Calculated properties

Task: estimate the the study of a defect (r²SCAN+rVV10, against HSE06's band edges) result for N in an interstitial position in CdZnSn2Sb4 in I-4, no. 82.
Answer: mid-gap defect formation energy in the most favourable chemical-potential limit 3.49 eV and energy to form the interstitial from its elemental reservoir at a mid-gap Fermi level 2.46 eV